Calculated properties

crystal  system  functional  remark  result
amorphous Ga-Zn-O with Ga:Zn = 5:1  O atom (bonded to 3 Ga; 2.90 Å from the defect) at interstitial H (charge -1; as H on metal; nearest metals Ga at 1.6 Å, Ga at 2.3 Å, Ga at 2.8 Å, Ga at 2.9 Å and Zn at 3.0 Å)  r²SCAN  such values missed their lab check; a learned potential made the glass; usually not the lowest form at this charge  ¹⁷O quadrupole coupling C_Q (eQV_zz/h) 6.09 MHz; EFG tensor asymmetry 0.41
amorphous In-Ga-Zn oxide (In:Ga:Zn = 5:1:6)  O atom (bonded to 1 In and 2 Zn; 3.46 Å from the defect) at an O vacancy with one H 2.5 Å away (charge -1; as H on metal; the missing O was bonded to 3 In; the metals nearest to the vacant site are In at 1.9 Å, In at 2.2 Å, In at 2.4 Å, In at 2.5 Å and Ga at 3.6 Å)  LAK on r2SCAN geometries  such values missed their lab check; a learned potential made the glass; it may ionize in a larger cell; metals trap two of the electrons, and in HSE06 such forms are almost never as stable as charge +1; includes a lasting rearrangement of the glass; the sign means little, as η is near 1  ¹⁷O quadrupole coupling C_Q (eQV_zz/h) -3.09 MHz